Calculations on a (010)-oriented surface of Sc3SiTe2 in C2/m, monoclinic (slab thickness = 6.0 Å) with PBEsol yield a theoretical band gap of 0.0 eV.